Calculated properties

Within HSE, O-deficient site (V_O) with 2 H added, close to the a-Al$_2$O$_3$/a-InGaZnO$_4$ interface (0.6 Å into the a-Al$_2$O$_3$ from interface 1) (remark: one site in one model; a lower structure may be missing; the passivant doesn't stay bonded at the defect; not checked against measurements) is found to have a total binding energy with respect to 2 isolated H atoms (positive = stable), Fermi level at the a-InGaZnO$_4$ valence band edge of 9.90 eV, a binding energy of 2 H relative to free atoms (positive = bound), with the Fermi level at midgap of amorphous InGaZnO$_4$ of 7.28 eV and an E$_{bind}$(2 H) referenced to free atoms, positive for binding, at E$_F$ = E$_C$ of a-InGaZnO$_4$ of 4.65 eV.

Within LDA, antipolar orthorhombic (Pbca) ZrO2 with Lu on 6.25% of the cation sites and Ta on 6.25% of the cation sites (stress-free, one quasi-random Zr28Lu2Ta2O64 cell) (remark: not checked against measurements) is found to have an energy relative to the polar orthorhombic Pca2_1 phase of -13.7 meV per formula unit.

zinc blende Al$_{0.75}$Sc$_{0.25}$N with compensating cation and N vacancies on 4.17% and 4.17% of their respective sites (zero stress, one Al$_{34}$Sc$_{12}$N$_{46}$ special quasirandom structure (SQS)) was studied in HSE06 on r2SCAN+rVV10 geometries (remark: not checked against measurements), where its total energy relative to the wurtzite structure equals 123.0 meV per formula unit.

Tricarbonyl(trimethylenemethane)ruthenium adsorbed on a full inhibitor layer of acetic acid (bound by AcOH + NH2* → C2H3O2* + NH3; 4.3 per nm²) on amorphous Si$_3$N$_4$ with 4.3×10¹⁴ cm⁻² NH$_2$ and 4.3×10¹⁴ cm⁻² NH (simulation cell cross-section 1.16 nm²) was studied in transition-state theory on ωB97M-V//r2SCAN+rVV10 (remark: not checked against measurements; one patch of a glass that a learned potential made; the slab has a lower form; with estimated vibrations), where its Arrhenius parameter E$_a$ of molecular desorption at 250 °C equals 0.61 eV, its lg(k$_{des}$/s⁻¹), molecular desorption, T = 150 °C equals 10.2, its lg(k$_{des}$/s⁻¹), molecular desorption, T = 250 °C equals 11.7 and its lg(k$_{des}$/s⁻¹), molecular desorption, T = 350 °C equals 12.6.

Within r²SCAN, Ta$_{\mathrm{B}}$ in c-boron arsenide (remark: the spin is unsure) is found to have a number of unpaired electrons in the +2 charge state of 0.0, a number of unpaired electrons in the +1 charge state of 1, a number of unpaired electrons in the 0 charge state of 0.0, a number of unpaired electrons in the -1 charge state of 1, a number of unpaired electrons in the -2 charge state of 0.0 and a Ta local moment for q = +1 (PAW sphere) of 0.29 Bohr magnetons.

Within HSE06 ΔSCF on r2SCAN+rVV10 geometries, a C atom (in C5HF6O2, which has no bond to the surface; bonded to H and 2 C) of reacted hexafluoroacetylacetone (enol) (split into C5HF6O2 (with no bond to the surface) and H (on O)) on hydroxylated α-Al2O3(0001), with 15.3 bridging OH per nm² (coverage 0.73 per nm²) (remark: not checked against measurements; other products may be lower) is found to have a C 1s BE shift from C bonded to H and 2 C in Hhfac vapor of -2.90 eV.

Within r2SCAN+rVV10, ZnEt2 adsorbed on fluorinated bixbyite In2O3(111), with 3.4 bridging F per nm² (coverage 0.56 per nm², intact) (remark: at best metastable, as a reacted form is lower in r2SCAN+rVV10; a bond of the surface opens) is found to have a shortest Zn_ads–In_surf bond distance of 2.87 Å, a shortest Zn_ads–F_surf bond distance of 2.01 Å and a largest change in Zn-C bond length on adsorption of 0.084 Å.

Within HSE06 on r2SCAN geometries, an H atom (neighbours In at 1.82 Å (which has 5 O), In at 2.28 Å (4 O); nearest O at 2.51 and 2.68 Å) at an O vacancy holding two H (charge 0; as two H on metals; the missing O was bonded to 4 In; nearest metals In at 2.1 Å, In at 2.2 Å, In at 2.7 Å, In at 3.0 Å and In at 3.5 Å) in a-In-Zn-O (cation ratio In:Zn = 2:1) (remark: such values missed their lab check, which had only other elements; a learned potential made the glass; the structure isn't a minimum in HSE06) is found to have a ²H quadrupole coupling C_Q (eQV_zz/h) of 0.050 MHz and an EFG asymmetry parameter η of 0.09.

Within r2SCAN on PBEsol geometries, random substitution of silicon by nickel in NiSi (nickel monosilicide) (Pnma, No. 62) (6% of Si sites, equivalent to 3.1 per 100 total lattice sites) (remark: a cell changed shape, which a film might not allow) is found to have a g(E$_F$), electronic density of states per atom at the Fermi level of 0.29 states/(eV atom).

Cd$_{\mathrm{Si}}$ in diamond cubic silicon (q = 0, S = 1, approx. C3v) was studied in DD-PBE0 on HSE06 geometries (remark: the ground state is unsure), where its total net spin on cadmium atoms equals 0.22 electrons and its total net spin on silicon atoms equals 1.78 electrons.

Within r²SCAN, Cl replacing Al in purple plague (Fm-3m, #225) is found to have an Ω$_{rel}$ (supercell size: 192 sites) of 10.4 Å^3, a minimum interatomic distance between the defect atom and Au of 2.75 Å and a Bader net charge of the chlorine atom forming the defect of -0.56 e.

Within transition-state theory on ωB97M-V//r2SCAN+rVV10, the reaction Hf-O-H* + GaMe3 → Hf-O-GaMe2* + CH4 (next cycle's ligand exchange; following O-H* + HfCl4 → O-HfCl3* + HCl and then O-HfCl3* + H2O → O-HfCl2(OH)* + HCl and then O-HfCl2(OH)* + H2O → O-HfCl(OH)2* + HCl and then O-HfCl(OH)2* + H2O → O-Hf(OH)3* + HCl; the grafted Hf is bonded to one O and one OH of the surface) on silanol-terminated SiO$_2$(101) in the α-cristobalite structure, α$_{OH}$ = 4.9 OH/nm² (single silanols only) (periodic surface cell, 1.63 nm²) (remark: r2SCAN+rVV10 missed its lab check on barriers) is found to have a lg(k/s⁻¹), adsorbed state → TS, at 300 °C of 4.4 and a lg(k/s⁻¹), adsorbed state → TS, at 400 °C of 5.5.